Simulation summary

Q: What does transition-state theory on r2SCAN+rVV10 give for the reaction O-H* + Ru(tmm)(CO)3 → O-Ru(CO)3(tmm·H)* (Ru(tmm)(CO)3 = tricarbonyl(trimethylenemethane)ruthenium) at a full inhibitor layer of trimethoxy(propyl)silane (bound by Si(nPr)(OMe)3 + H* → SiC5H13O2* + CH4O; 2.8 per nm²) on amorphous SiO2 with 4.1 OH per nm² (1.45 nm² cell, gas at 10 Pa) (remark: not checked against measurements; an upper limit; from a constrained structure, not a true saddle; one patch of a glass that a learned potential made; the final products' energy is unknown; the slab has a lower form; the true top may be higher; with estimated vibrations)?
A: The log10 of the net rate per site in s⁻¹, ignoring competing reactions (150 °C) is -23.7, the log10 of the net rate per site in s⁻¹, ignoring competing reactions (250 °C) is -19.5 and the log10 of the net rate per site in s⁻¹, ignoring competing reactions (350 °C) is -16.6.

Task: estimate the transition-state theory on rev-vdW-DF2//r2SCAN+rVV10 result for the reaction Hf(MeCp)2Me(OMe) → C14H19HfO* + H* (by C-H scission; Hf(MeCp)2Me(OMe) = methoxo(methyl)bis(methylcyclopentadienyl)hafnium) at a full inhibitor layer of acetylacetone (enol) (bound by Hacac → C5H7O2* + ½ H2; 2.5 per nm²), less one molecule per cell, on clean (0001) surface of ruthenium (1.57 nm² supercell, gas pressure 10 Pa) (remark: not checked against measurements; assumes that the H is carried off; with estimated vibrations).
Answer: log10 of the net rate per site in s⁻¹, ignoring competing reactions (150 °C) -4.1, log10 of the net rate per site in s⁻¹, ignoring competing reactions (250 °C) -4.2 and log10 of the net rate per site in s⁻¹, ignoring competing reactions (350 °C) -4.2

Task: estimate the transition-state theory on r2SCAN+rVV10 result for the reaction TaCl5 → TaCl4* + Cl* at a full inhibitor layer of (dimethylamino)trimethylsilane (bound by SiMe3(NMe2) → SiC5H14N* + ½ H2; 2.0 per nm²) on clean (110) surface of tungsten (1.48 nm² supercell, gas pressure 10 Pa) (remark: not checked against measurements; from a constrained structure, not a true saddle; the inhibitors move aside, over an unknown barrier; the top may be a constrained point on the way into the layer; with estimated vibrations).
Answer: log10 of the net rate per site in s⁻¹, ignoring competing reactions (250 °C) 4.0, log10 of the net rate per site in s⁻¹, ignoring competing reactions (400 °C) 3.4 and log10 of the net rate per site in s⁻¹, ignoring competing reactions (550 °C) 2.8

Q: What does transition-state theory on optB88-vdW//r2SCAN+rVV10 give for the reaction NH2* + tBuCOOH → O2CtBu* + NH3 (tBuCOOH = pivalic acid) on a-Si3N4 with an areal density of 4.3 per nm² for NH2 and 4.3 per nm² for NH (1.16 nm² supercell, gas pressure 10 Pa) (remark: r2SCAN+rVV10 missed its lab check on sticking probabilities; its edge-sharing tetrahedra may be unusually reactive; one patch of a glass that a learned potential made; the slab has a lower form)?
A: The log10 of the net rate per site in s⁻¹, ignoring competing reactions (150 °C) is 2.9, the log10 of the net rate per site in s⁻¹, ignoring competing reactions (250 °C) is 2.3, the log10 of the net rate per site in s⁻¹, ignoring competing reactions (350 °C) is 1.9 and the log10 of the net rate per site in s⁻¹, ignoring competing reactions (450 °C) is 1.6.

Q: What does transition-state theory on optB88-vdW//r2SCAN+rVV10 give for the reaction Ru(EtCp)2 → Ru(EtCp)* + EtCp* (Ru(EtCp)2 = bis(ethylcyclopentadienyl)ruthenium) on Cu2O(100) surface bearing 5.6 bridging OH groups per nm², representing the native oxide of copper (1.43 nm² supercell, gas pressure 10 Pa) (remark: r2SCAN+rVV10 missed its lab check on sticking probabilities; the product can fall back, so it assumes a further step that takes 1 s; the saddle may be that of another motion; with estimated vibrations)?
A: The log10 of the net rate per site in s⁻¹, ignoring competing reactions (150 °C) is -34.0, the log10 of the net rate per site in s⁻¹, ignoring competing reactions (250 °C) is -30.1, the log10 of the net rate per site in s⁻¹, ignoring competing reactions (350 °C) is -27.5 and the log10 of the net rate per site in s⁻¹, ignoring competing reactions (450 °C) is -25.5.

Task: estimate the transition-state theory on ωB97M-V//r2SCAN+rVV10 result for the reaction ZrCl4 → ZrCl3* + Cl* on amorphous HfO2 with 6.7 OH per nm² (1.19 nm² cell, gas at 10 Pa) (remark: r2SCAN+rVV10 missed its lab check on sticking probabilities; includes a surface proton's move; one patch of a glass that a learned potential made; the product can fall back, so it assumes a further step that takes 1 s).
Answer: log10 of the net rate per site in s⁻¹, ignoring competing reactions (150 °C) -4.2, log10 of the net rate per site in s⁻¹, ignoring competing reactions (250 °C) -3.2, log10 of the net rate per site in s⁻¹, ignoring competing reactions (350 °C) -2.6 and log10 of the net rate per site in s⁻¹, ignoring competing reactions (450 °C) -2.1

Q: What does transition-state theory on rev-vdW-DF2//r2SCAN+rVV10 give for the reaction MoCp2H2 → MoH(C5H5)2* + H* (MoCp2H2 = bis(cyclopentadienyl)dihydridomolybdenum) at a full inhibitor layer of butanethiol (bound by BuSH → C4H9S* + ½ H2; 5.9 per nm²) on clean (110) surface of molybdenum (1.54 nm² supercell, gas pressure 10 Pa) (remark: not checked against measurements; from a constrained structure, not a true saddle; the final products' energy is unknown; the inhibitors move aside, over an unknown barrier; the top may be a constrained point on the way into the layer; with estimated vibrations)?
A: The log10 of the net rate per site in s⁻¹, ignoring competing reactions (150 °C) is -44.5, the log10 of the net rate per site in s⁻¹, ignoring competing reactions (250 °C) is -36.2 and the log10 of the net rate per site in s⁻¹, ignoring competing reactions (350 °C) is -30.6.

Task: estimate the transition-state theory on r2SCAN+rVV10 result for the reaction HfCl4 → HfCl3* + Cl* at a full inhibitor layer of 3-hexyne (bound by hexyne → C6H9* + ½ H2; 2.7 per nm²) on bare Cu(111) (1.48 nm² cell, gas at 10 Pa) (remark: not checked against measurements; the inhibitors move aside, over an unknown barrier; the product can fall back, so it assumes a further step that takes 1 s; with estimated vibrations).
Answer: log10 of the net rate per site in s⁻¹, ignoring competing reactions (150 °C) -5.0, log10 of the net rate per site in s⁻¹, ignoring competing reactions (250 °C) -6.4 and log10 of the net rate per site in s⁻¹, ignoring competing reactions (350 °C) -7.3

Q: What does transition-state theory on r2SCAN+rVV10 give for the reaction Ru(chd)(CO)3 → Ru(chd)(CO)2* + CO* (Ru(chd)(CO)3 = tricarbonyl(1,3-cyclohexadiene)ruthenium) at a full inhibitor layer of bis(dimethylamino)dimethylsilane (bound by SiMe2(NMe2)2 → SiC4H12N* + C2H6N*; 1.1 per nm²), less one molecule per cell, on clean TiN (100) facet (1.78 nm² supercell, gas pressure 10 Pa) (remark: not checked against measurements; no saddle was found; the product can fall back, so it assumes a further step that takes 1 s; the products lie above the transition state; with estimated vibrations)?
A: The log10 of the net rate per site in s⁻¹, ignoring competing reactions (150 °C) is -8.5, the log10 of the net rate per site in s⁻¹, ignoring competing reactions (250 °C) is -9.8 and the log10 of the net rate per site in s⁻¹, ignoring competing reactions (350 °C) is -10.7.